Computed values

Sc2Pd5Ag (Pbam, #55) by DFT-r2SCAN => reflectance (450 nm) 69 %, reflectance (550 nm) 61 %, reflectance (633 nm) 56 %, reflectance (650 nm) 56 %
Pd3InSb2 (P2_1/m, #11) by DFT-r2SCAN => reflectance (450 nm) 56 %, reflectance (550 nm) 61 %, reflectance (633 nm) 63 %, reflectance (650 nm) 64 %
SrMg3 (R-3m, #166) by DFT-r2SCAN => reflectance (450 nm) 71 %, reflectance (550 nm) 69 %, reflectance (633 nm) 71 %, reflectance (650 nm) 72 %
NbNi2Pd3 (Cmmm, #65) by DFT-r2SCAN => reflectance (450 nm) 64 %, reflectance (550 nm) 62 %, reflectance (633 nm) 60 %, reflectance (650 nm) 60 %
Hf5ZnIn4 (P4/mmm, #123) by DFT-r2SCAN => reflectance (450 nm) 45 %, reflectance (550 nm) 48 %, reflectance (633 nm) 48 %, reflectance (650 nm) 47 %
BaAu2In (P6_3/mmc, #194) by DFT-r2SCAN => reflectance (450 nm) 42 %, reflectance (550 nm) 56 %, reflectance (633 nm) 59 %, reflectance (650 nm) 60 %
V12Rh3Ga (Pmmm) by DFT-r2SCAN => reflectance (450 nm) 61 %, reflectance (550 nm) 68 %, reflectance (633 nm) 69 %, reflectance (650 nm) 68 %
Y2NiPt4Al3 (P-4m2, #115) by DFT-r2SCAN => reflectance (450 nm) 51 %, reflectance (550 nm) 58 %, reflectance (633 nm) 61 %, reflectance (650 nm) 62 %
Ca3Rh2Ga9 (Immm, #71) by DFT-r2SCAN => reflectance (450 nm) 52 %, reflectance (550 nm) 56 %, reflectance (633 nm) 57 %, reflectance (650 nm) 57 %
IrSn2 (Cmce, #64) by DFT-r2SCAN => reflectance (450 nm) 45 %, reflectance (550 nm) 40 %, reflectance (633 nm) 41 %, reflectance (650 nm) 42 %
La3Ag2Sn (Cmmm, #65) by DFT-r2SCAN => reflectance (450 nm) 46 %, reflectance (550 nm) 51 %, reflectance (633 nm) 53 %, reflectance (650 nm) 54 %
Pd5Ga2Sn (I4/mcm, #140) by DFT-r2SCAN => reflectance (450 nm) 54 %, reflectance (550 nm) 58 %, reflectance (633 nm) 55 %, reflectance (650 nm) 53 %
Sr5MgIn4 (P4/mmm) by DFT-r2SCAN => reflectance (450 nm) 60 %, reflectance (550 nm) 60 %, reflectance (633 nm) 60 %, reflectance (650 nm) 61 %
Pd6Au2Bi (C2/m) by DFT-r2SCAN => reflectance (450 nm) 57 %, reflectance (550 nm) 64 %, reflectance (633 nm) 67 %, reflectance (650 nm) 68 %
PdIr5S8 (F-43m, #216) by DFT-r2SCAN => reflectance (450 nm) 41 %, reflectance (550 nm) 38 %, reflectance (633 nm) 34 %, reflectance (650 nm) 33 %
TaAl10 (Fd-3m) by DFT-r2SCAN => reflectance (450 nm) 66 %, reflectance (550 nm) 65 %, reflectance (633 nm) 65 %, reflectance (650 nm) 66 %
HoAu2Si2 (I4/mmm, #139) by DFT-r2SCAN => reflectance (450 nm) 50 %, reflectance (550 nm) 50 %, reflectance (633 nm) 47 %, reflectance (650 nm) 47 %
TaAl2 (Cmcm, #63) by DFT-r2SCAN => reflectance (450 nm) 48 %, reflectance (550 nm) 52 %, reflectance (633 nm) 51 %, reflectance (650 nm) 52 %
Ag7ZnGa2Sn2 (Cmmm, #65) by DFT-r2SCAN => reflectance (450 nm) 74 %, reflectance (550 nm) 74 %, reflectance (633 nm) 76 %, reflectance (650 nm) 76 %
Pt2Cu3Zn (Cmmm) by DFT-r2SCAN => reflectance (450 nm) 56 %, reflectance (550 nm) 61 %, reflectance (633 nm) 62 %, reflectance (650 nm) 63 %
CaZnGa2Al (I-4m2, #119) by DFT-r2SCAN => reflectance (450 nm) 56 %, reflectance (550 nm) 57 %, reflectance (633 nm) 50 %, reflectance (650 nm) 50 %
Ho7Co4InGe12 (P4/m, #83) by DFT-r2SCAN => reflectance (450 nm) 48 %, reflectance (550 nm) 52 %, reflectance (633 nm) 51 %, reflectance (650 nm) 51 %
La8Ir3PtTe4 (R-3m, #166) by r2SCAN+rVV10 => reflectance (450 nm) 42 %, reflectance (550 nm) 34 %, reflectance (633 nm) 32 %, reflectance (650 nm) 30 %
ScNi3C (Pm-3m, #221) by DFT-r2SCAN => reflectance (450 nm) 40 %, reflectance (550 nm) 41 %, reflectance (633 nm) 42 %, reflectance (650 nm) 42 %
ScOsB2 (Pnma, #62) by DFT-r2SCAN => reflectance (450 nm) 46 %, reflectance (550 nm) 48 %, reflectance (633 nm) 53 %, reflectance (650 nm) 53 %
NdOs4As12 (Im-3, #204) by DFT-r2SCAN => reflectance (450 nm) 46 %, reflectance (550 nm) 43 %, reflectance (633 nm) 44 %, reflectance (650 nm) 44 %
Hf3Pd2Zn4 (C2/m, #12) by DFT-r2SCAN => reflectance (450 nm) 55 %, reflectance (550 nm) 60 %, reflectance (633 nm) 57 %, reflectance (650 nm) 57 %
Y3Pt7Ga4 (C2/m, #12) by DFT-r2SCAN => reflectance (450 nm) 50 %, reflectance (550 nm) 50 %, reflectance (633 nm) 50 %, reflectance (650 nm) 50 %
TaNb2In (P4/mmm) by DFT-r2SCAN => reflectance (450 nm) 53 %, reflectance (550 nm) 57 %, reflectance (633 nm) 55 %, reflectance (650 nm) 56 %
HfRh6Ge4 (P-6m2, #187) by DFT-r2SCAN => reflectance (450 nm) 48 %, reflectance (550 nm) 51 %, reflectance (633 nm) 53 %, reflectance (650 nm) 54 %
anti-cotunnite Mg2Sn by DFT-r2SCAN => reflectance (450 nm) 69 %, reflectance (550 nm) 62 %, reflectance (633 nm) 58 %, reflectance (650 nm) 57 %
Ca2IrInC (P4/mmm) by DFT-r2SCAN => reflectance (450 nm) 54 %, reflectance (550 nm) 53 %, reflectance (633 nm) 51 %, reflectance (650 nm) 51 %